First-principles data

Formula; Space group; Method; net spin moment [μB per atom]
nickel beryllium silicide Ni2BeSi; No. 4; DFT-r2SCAN; 0.00